Simulation summary

B on Ga's site next to F on N's site in wurtzite GaN (space group P63mc) (charge +1, spin 1/2, about C1 symmetry, nucleus: N with 4 Ga at 1.93 to 1.95 Å, 1.95 Å from the atom with the most spin) was studied in r2SCAN on HSE06 geometries (remark: this charge is never the stable one), where its CQ(¹⁴N) equals 0.10 MHz and its site spin magnetisation (Voronoi-cell integration) equals 0.072 electrons.
A niobium atom occupying a silicon lattice site in beta-Si3N4 (charge -1, spin 1, about Cs symmetry, nucleus: N with 2 Si at 1.66 to 1.67 Å and 1 Nb at 2.02 Å, 2.02 Å from the atom with the most spin, mean of 2 alike) was studied in r2SCAN on HSE06 geometries, where its CQ(¹⁴N) equals 1.24 MHz and its site spin magnetisation (Voronoi-cell integration) equals 0.091 electrons.
A complex of a carbon atom occupying a nitrogen lattice site and hydrogen in an interstitial position in hexagonal BN (at the measured lattice, charge -1, spin 1/2, about C3v symmetry, nucleus: N with 3 B at 1.44 to 1.45 Å, 5.16 Å from the atom with the most spin, mean of 3 alike) was studied in r2SCAN on HSE06 geometries (remark: this charge is never the stable one), where its CQ(¹⁴N) equals -0.05 MHz and its site spin magnetisation (Voronoi-cell integration) equals 0.004 electrons.
A complex of a nitrogen atom occupying an oxygen lattice site and copper in an interstitial position in alpha-Al2O3 (charge -1, spin 1/2, about C1 symmetry, nucleus: N with 4 Al at 1.86 to 2.01 Å and 1 Cu at 1.93 Å, part of the defect, 3.79 Å from the atom with the most spin) was studied in r2SCAN on HSE06 geometries (remark: this charge is never the stable one), where its CQ(¹⁴N) equals -0.55 MHz and its site spin magnetisation (Voronoi-cell integration) equals 0.009 electrons.